Computed values

When amorphous In35Sn35Mg30 oxide is calculated with r2SCAN+rVV10 (remark: a learned potential made the glass), the optical dielectric constant is 4.00 and the relative permittivity εr (static) is 14.3.
When Ge5As36Se59 glass (at.%) is calculated with r2SCAN+rVV10 (remark: a learned potential made the glass; this method failed its lab check; its conductivities tend to be low), the harmonic (Allen-Feldman) thermal conductivity at 600 K is 0.146 W/(m K).